Simulation summary

* C₈H₃B₂Br₄MnO₃ (P1̄): r2SCAN + SOC valence-band spin splitting 0.00 meV, α (VB spin splitting) 0.00 eV Å, magnitude of the conduction-band spin splitting 0.00 meV, CB spin-splitting coefficient α 0.00 eV Å
* Ru₄Rh₂Pt₃ (C2/m): r2SCAN mean Bader basin volume V_Bader of Ru 13.2 Å³, mean Bader basin volume V_Bader of Rh 13.5 Å³, mean Bader basin volume V_Bader of Pt 15.8 Å³
* CaCo₄P₂ (P4₂/mnm): r2SCAN width of the photon-energy range with hyperbolic dispersion 0.00 eV, mean ε2 over 800–2500 nm (interband only, no Drude term) 39
* Sc₃BiAsO (P2₁/m): r2SCAN L* 69, a* (CIELAB colour) -1, yellowness (b*) -1, chroma C* 1
* Ba₂CdS₂I₂ (I4/mmm): r2SCAN+rVV10 V_zz(S) 6.60 ×10²¹ V/m², asymmetry parameter of the electric field gradient at S 0.22, absolute value of eQV_zz/h at the sulfur nucleus 11.1 MHz, highest S NQR frequency 5.58 MHz, V_zz(I) 3.33 ×10²¹ V/m², asymmetry parameter of the electric field gradient at I 0.00
* CaMnF₅ (C2/c): r2SCAN+U shifted to the HSE06 gap lowest photon energy with direct absorption coefficient α_dir ≥ 1 μm⁻¹ 4.01 eV, theoretical offset of the absorption onset above the band gap 0.15 eV, lowest photon energy with direct absorption coefficient α_dir ≥ 10 μm⁻¹ 6.62 eV, direct absorption coefficient at 589 nm 0.00 per μm, ideal PCE at 0.5 μm absorber thickness (direct transitions only) 0.0 %
* MoCr₃N (Pm3̄m): r2SCAN maximum spin moment within an atomic sphere 1.47 μB
* C₁₅H₁₂F₂O₂ (P1̄): r2SCAN+rVV10 electron effective mass m_e* along the b direction 5.0 m_e, effective mass m_n* for electrons 11° away from the a axis 27 m_e
* CuAu-type NiPt: r2SCAN mean atoms-in-molecules (AIM) charge on Ni 0.43 e, mean atoms-in-molecules (AIM) charge on Pt -0.43 e
* W₂MnB₂ (P4/mbm): r2SCAN density of states at the Fermi energy 0.33 per eV per atom
* OsSi₂ (C2/m): r2SCAN interband part of Im ε(ω) at a photon energy of 3 eV 13, interband part of Im ε(ω) at a photon energy of 5 eV 20
* K3In2RhO6 (C2/m): r2SCAN number of 3p electrons per potassium atom in filled states 5.9, occupied K 3p band center relative to the valence band maximum -13.68 eV, number of 5s electrons per indium atom in filled states 0.6, occupied In 5s band center relative to the valence band maximum -5.47 eV, number of 5p electrons per indium atom in filled states 0.7, occupied In 5p band center relative to the valence band maximum -4.02 eV
* Nd₂(XeF₂)₅(AsF₆)₆ (C2/m): r2SCAN+rVV10 mean Bader basin volume V_Bader of Nd 14.9 Å³, mean Bader basin volume V_Bader of As 5.0 Å³, mean Bader basin volume V_Bader of Xe 32.3 Å³, mean Bader basin volume V_Bader of F 14.8 Å³
* C2H3CuN4S (P21/c): r2SCAN+rVV10 electron effective mass m_e* along the b direction 4.1 m_e, electron effective mass m_e* at 11° from c 22 m_e
* NiAs-type TiSb (P63/mmc): r2SCAN abs. cross section per particle volume (small sphere in water, 400–700 nm) 13 μm²/μm³, abs. cross section per particle volume (small sphere in water, 700–1350 nm) 5.6 μm²/μm³
* Pd₆Sn₂Ge (P6̄2m): r2SCAN reflectance at 450 nm 56 %, reflectance at 550 nm 61 %, reflectance at 633 nm 57 %, reflectance at 650 nm 56 %
* Ba₂FeNbO₆ (P3̄m1): r2SCAN+U conduction-band effective mass parallel to the ab plane 1.7 m_e, electron effective mass along c 30 m_e
* Sr₂ZnO₃ (C2/c): r2SCAN energy offset between the first and second valence bands 0.00 eV
* RbIBr₃ (Pmmn): r2SCAN+rVV10 absolute value of eQV_zz/h at the iodine nucleus 1938 MHz, highest I NQR frequency 515 MHz
* Nb₂WRh₉ (P4/mmm): r2SCAN reflectance at 450 nm 69 %, reflectance at 550 nm 66 %, reflectance at 633 nm 63 %, reflectance at 650 nm 64 %
* Y₂MgAg (Fm3̄m): r2SCAN wavelength of the reflectance dip 480 nm, reflectivity at the dip 38 %
* Y10FeCd3 (P63/mmc): r2SCAN mean atoms-in-molecules (AIM) charge on Y 0.93 e, mean atoms-in-molecules (AIM) charge on Fe -2.97 e, mean atoms-in-molecules (AIM) charge on Cd -1.93 e
* YbBrCl₂ (C2/m): r2SCAN+rVV10 V_zz(Br) -12.5 ×10²¹ V/m², asymmetry parameter of the electric field gradient at Br 0.36, absolute value of eQV_zz/h at the bromine nucleus 93.0 MHz, highest Br NQR frequency 47.5 MHz, V_zz(Cl) -4.83 ×10²¹ V/m², asymmetry parameter of the electric field gradient at Cl 0.12
* BaPuTiO₆ (P3̄1c): r2SCAN+U magnetic moment per atom 0.22 μ_B/atom